Simulation summary

Compound  Case  Theory  Remark  Result
bare Pt(111)  C atom (bonded to 2 O and C) of intact adsorbed acetic acid, coverage 0.94 per nm²  PBEsol ΔSCF on r2SCAN+rVV10 geometries  not checked against measurements  vacuum-referenced C 1s binding-energy shift (work function of the adsorbate-free surface added) vs. gas-phase AcOH (C bonded to 2 O and C) -1.70 eV
pristine NiAl(110)  C atom (bonded to 3 H and N; one of 6 alike) of intact adsorbed SiH(NMe2)3, coverage 1.08 per nm²  PBEsol ΔSCF on r2SCAN+rVV10 geometries  not checked against measurements; at best metastable, as a reacted form is lower; the hole is probably overscreened in this small cell  work-function-corrected C 1s BE shift (adsorbate-free surface Φ added) relative to C coordinated to 3 H and one N in tris(dimethylamino)silane (TDMAS) vapor -0.15 eV